Calculated properties

We ran TPSS on the (010) monoclinic B4PAs2Sb surface (Cm) (slab thickness = 8.5 Å) and found that its valence band maximum below the vacuum level is 5.2 eV.
We ran DFT (r2SCAN) on the (100) tetragonal Na2InGaSe4 surface (I-4) (slab thickness = 13.4 Å) and found that its valence band maximum below the vacuum level is 5.8 eV.